Computed values

## Na$_{2}$Cd$_{2}$SSe$_{2}$ (space group C2/m, no. 12)
PET-OMAD-S (machine-learned potential) results
lowest optical phonon at the zone centre (negative if imaginary): 49.91 cm⁻¹

## YFe$_{2}$GeSi (space group I4mm, no. 107), +1.5% isotropic strain within the (001) plane
DFT (r2SCAN) results
remark: doubtful: it relaxed to a cell whose proportions differ from the given one's by over 8%
lowest optical phonon at the zone centre (negative if imaginary): 118.1 cm⁻¹

## delta1-molybdenum mononitride, under +1.2% shear between [11$\bar{2}$0] and [0001]
DFT-PBEsol results
lowest optical phonon at the zone centre (negative if imaginary): 492.6 cm⁻¹

## Sn$_{3}$Ge$_{3}$Se$_{2}$Te$_{4}$ (space group Cm, no. 8), pressure: 1.5 GPa
r2SCAN+rVV10 results
lowest optical phonon at the zone centre (negative if imaginary): 44.27 cm⁻¹